When LiAgMoO4 [I-4] is calculated with r2SCAN+rVV10, the formation energy is -1.77 eV per atom.
When LaAu4 [I4/mmm] is calculated with HSE06, the formation energy is -0.58 eV per atom.
We ran SG4 on In5AlAs4Sb2 [Pm] and found that its formation energy is -0.10 eV per atom.
We ran r2SCAN+SOC on TiNb2Ru3 [P4/mmm] (remark: doubtful: it includes the strain energy of another functional's geometry) and found that its formation energy is -0.44 eV per atom.
When a nanosheet of ZrTi2Sn2Se10 [C2/m] (1 layer) is calculated with rev-vdW-DF2, the formation energy is -0.75 eV per atom.
When AgPd7Al [Imm2] is calculated with MACE-MPA-0 (machine-learned potential), the formation energy is -0.29 eV per atom.
When Mg3ZnIn [C2/m] is calculated with r2SCAN, the formation energy is -0.07 eV per atom.
We ran PBEsol on CsAcS2 [R3m] and found that its formation energy is -1.89 eV per atom.
When a nanosheet of Ta2AgF12 [P-1] (1 layer) is calculated with HSE06+D3(BJ) (remark: doubtful: it includes the strain energy of another functional's geometry), the formation energy is -2.78 eV per atom.
When RbCaCO3F [P-6m2] is calculated with GAM (remark: doubtful: it includes the strain energy of another functional's geometry), the formation energy is -2.32 eV per atom.
When Sr5Mg [P-62m] is calculated with TM (remark: doubtful: it includes the strain energy of another functional's geometry), the formation energy is 0.05 eV per atom.
When Mg3NiO4 [Cmmm] is calculated with RPA@r2SCAN, the formation energy is -2.58 eV per atom.
When Y2BiTe [R-3m] is calculated with SG4 (remark: doubtful: it includes the strain energy of another functional's geometry), the formation energy is -1.16 eV per atom.
We ran r2SCAN on YSc4N5 [I4/m] and found that its formation energy is -2.13 eV per atom.
We ran SevenNet-l3i5 (machine-learned potential) on BaCaO20 [I4/mmm] (remark: doubtful: it includes the strain energy of another functional's geometry) and found that its formation energy is -0.34 eV per atom.
When Lu2PdPtSi2 [Pc] is calculated with PET-MAD-S 1.6 (machine-learned potential), the formation energy is -1.06 eV per atom.
When TaNi2Ga [Fm-3m] is calculated with PBEsol, the formation energy is -0.39 eV per atom.
When Ca3Cu2O4Br2 [I4/mmm] is calculated with rVV10, the formation energy is -2.09 eV per atom.
When MgNi4As2 [P42/mnm] is calculated with r2SCAN+rVV10, the formation energy is -0.33 eV per atom.
We ran PET-OMat-S (machine-learned potential) on Nb2Co2In [P4/mbm] and found that its formation energy is -0.12 eV per atom.
When Pt3In8Ga [Pm-3m] is calculated with MS-PBEl (remark: doubtful: it includes the strain energy of another functional's geometry), the formation energy is -0.40 eV per atom.
When a nanosheet of InSb2Se [R3m] (1 layer) is calculated with r2SCAN (remark: doubtful: it includes the strain energy of another functional's geometry), the formation energy is -0.20 eV per atom.
When TiCoGeSi [Pmn21] is calculated with WC (remark: doubtful: it includes the strain energy of another functional's geometry), the formation energy is -0.46 eV per atom.
When CoPt2Cu2 [R3m] is calculated with r2SCAN, the formation energy is -0.06 eV per atom.
We ran AM05 on Ni3Pd3C2 [C2] (remark: doubtful: it includes the strain energy of another functional's geometry) and found that its formation energy is 0.13 eV per atom.
We ran PBEsol on CaInN [P4/nmm] and found that its formation energy is -0.61 eV per atom.
We ran PBEsol on TiNi3Al6 [Amm2] and found that its formation energy is -0.42 eV per atom.
When TiMoCu [P4/nmm] is calculated with r2SCAN+D3(BJ), the formation energy is -0.17 eV per atom.
We ran PET-OMat-S (machine-learned potential) on K2MnCl6 [Fm-3m] and found that its formation energy is -1.61 eV per atom.
When B19 TiAu is calculated with AM05 (remark: doubtful: it includes the strain energy of another functional's geometry), the formation energy is -0.38 eV per atom.
When Mg2Pb3S3Se2 [R-3m] is calculated with HSE06, the formation energy is -0.88 eV per atom.
When Sc2PtSn [P4/mmm] is calculated with optPBE-vdW (remark: doubtful: it includes the strain energy of another functional's geometry), the formation energy is -0.90 eV per atom.